Simulation summary

When C14H4Se12 (P-1) (on the lattice of C14H4S12) is calculated with HSE06+D3(BJ), the calculated bandgap energy is 1.3 eV.